First-principles data

When monoclinic PbCaNa2Cl8 (space group P2/m, no. 10) is calculated with DFT-HSE06, the computed least direct gap is 1.86 eV, the computed band gap with spin-orbit coupling is 1.83 eV and the computed least direct gap with spin-orbit coupling is 1.89 eV.
When monoclinic Ga2CoGeO6 (space group C2/c, no. 15) is calculated with r2SCAN+U, the shear modulus is 77.7 GPa, the Young's modulus is 205 GPa, the Poisson ratio is 0.32, the density is 5.78 g/cm³, the hydrostatic bulk modulus is 185 GPa and the universal anisotropy index is 0.62.
We ran DFT-r2SCAN on orthorhombic ZnMg2Ca2 (space group Cmc2_1, no. 36) and found that its states at the Fermi level is 0.58 per eV per atom.
We ran DFT-r2SCAN on orthorhombic Au2PdLa5 (space group Pbam, no. 55) and found that its formation energy is -0.63 eV/atom.
When orthorhombic Ag3MgBa4 (space group Pmm2, no. 25) is calculated with DFT-r2SCAN, the colour CIELAB (L*) is 79, the colour CIELAB (a*) is 1, the colour CIELAB (b*) is 9 and the colour CIELAB (C*) is 9.
We ran DFT-r2SCAN on monoclinic ThYbSi2O7 (space group C2, no. 5) and found that its electrons per atom (filled shells, Th 5f) is 0.6, its band centre from the valence band top (filled shells, Th 5f) is -6.48 eV, its electrons per atom (filled shells, Si 3p) is 0.8, its band centre from the valence band top (filled shells, Si 3p) is -8.68 eV, its electrons per atom (filled shells, O 2p) is 4.8 and its band centre from the valence band top (filled shells, O 2p) is -7.03 eV.
When Nb2S (space group C2/m) is calculated with DFT-r2SCAN, the interband ε2 (3 eV) is 16 and the interband ε2 (5 eV) is 9.8.
We ran r2SCAN+rVV10 on triclinic CaAsSe3 (space group P1, no. 1) and found that its formation energy is -0.90 eV/atom.
When Hf2ZrRu3 (space group P-3m1) is calculated with DFT-r2SCAN, the wavelength (dip in reflectance) is 440 nm and the reflectance (dip in reflectance) is 46 %.
We ran DFT-r2SCAN on tetragonal Bi3GaIn12 (space group P4/mmm, no. 123) and found that its states at the Fermi level per eV per atom of its element (In 5s) is 0.14, its states at the Fermi level per eV per atom of its element (In 5p) is 0.29, its states at the Fermi level per eV per atom of its element (Ga 4s) is 0.066, its states at the Fermi level per eV per atom of its element (Ga 4p) is 0.49, its states at the Fermi level per eV per atom of its element (Bi 6s) is 0.055 and its states at the Fermi level per eV per atom of its element (Bi 6p) is 0.52.
We ran r2SCAN+rVV10 on RbYHgI6 (space group P312) and found that its energy above hull is 60 meV/atom, its cohesive energy is 2.79 eV/atom, its density is 4.66 g/cm³ and its formation energy with spin-orbit coupling is -1.149 eV/atom.
We ran DFT-r2SCAN on monoclinic SnRh4Sb3 (space group Pm, no. 6) and found that its volume is 18.5 Å³/atom.
We ran DFT-r2SCAN on tetragonal Ir2Sc2La (space group I4/mmm, no. 139) and found that its electrons per atom (filled shells, La 5d) is 2.0, its band centre from the Fermi level (filled shells, La 5d) is -2.66 eV, its electrons per atom (filled shells, La 4f) is 0.2, its band centre from the Fermi level (filled shells, La 4f) is -2.13 eV, its electrons per atom (filled shells, Sc 3d) is 1.8 and its band centre from the Fermi level (filled shells, Sc 3d) is -2.11 eV.
When Y2ZrCo2 (space group P4/mbm) is calculated with DFT-r2SCAN, the resistivity times mean free path along worst axis is 25.4 ×10⁻¹⁶ Ω m².
We ran r2SCAN+U on tetragonal VEuSrO2Br2 (space group I4mm, no. 107) and found that its hole mass (in the ab plane) is 29 m_e.
When tetragonal Al5Ag (space group P4/mmm, no. 123) is calculated with DFT-r2SCAN, the resistivity times mean free path along worst axis is 10.8 ×10⁻¹⁶ Ω m².
When monoclinic Na2SnC4O8 (space group C2/c, no. 15) is calculated with r2SCAN shifted to the HSE06 gap, the refractive index at long wavelengths is 1.71, the electronic permittivity is 2.94, the refractive index at 589 nm is 1.75, the birefringence at long wavelengths is 0.126, the birefringence at 589 nm is 0.133 and the Abbe number is 30.
We ran DFT-r2SCAN on the 193Ir Mössbauer spectrum of V5RhIr4 (space group P4/mmm) and found that its mean isomer shift against Ir metal is 1.33 mm/s.
We ran DFT-r2SCAN on monoclinic Ti2La5O12 (space group C2/m, no. 12) (remark: metallic, and in good metals electrons carry most of the heat) and found that its bulk over shear modulus is 2.67, its longitudinal sound speed is 6.01 km/s, its transverse sound speed is 3.00 km/s, its mean sound speed is 3.37 km/s, its Debye temperature is 405 K and its minimum lattice thermal conductivity is 1.1 W/(m K).
We ran r2SCAN+rVV10 on triclinic C12H13F3N2O5 (space group P1, no. 1) and found that its nearest neighbours (H–N) is 1.02 Å, its nearest neighbours (H–O) is 1.04 Å, its nearest neighbours (C–H) is 1.08 Å, its nearest neighbours (C–O) is 1.21 Å, its nearest neighbours (C–F) is 1.34 Å and its nearest neighbours (C–N) is 1.34 Å.
We ran r2SCAN shifted to the HSE06 gap on orthorhombic PuSc2MnO8 (space group Cmmm, no. 65) and found that its refractive index at long wavelengths is 2.47, its electronic permittivity is 6.08, its refractive index at 589 nm is 2.78, its birefringence at long wavelengths is 0.442, its birefringence at 589 nm is 0.679 and its onset of direct absorption at 1 per μm is 2.20 eV.
We ran r2SCAN+rVV10 on monoclinic C12H8CdN4O2 (space group P2_1/c, no. 14) and found that its bulk over shear modulus is 1.72, its longitudinal sound speed is 4.00 km/s, its transverse sound speed is 2.29 km/s, its mean sound speed is 2.54 km/s, its Debye temperature is 343 K and its minimum lattice thermal conductivity is 0.98 W/(m K).
We ran DFT-r2SCAN on rhombohedral ZnCr2N (space group R3m, no. 160) and found that its magnetic moment is 0.00 μB/atom.
We ran DFT-r2SCAN on orthorhombic Al3Pd4Y2 (space group Cmce, no. 64) and found that its absorption of a small sphere in water (400 to 700 nm) is 22 μm²/μm³ and its absorption of a small sphere in water (700 to 1350 nm) is 5.5 μm²/μm³.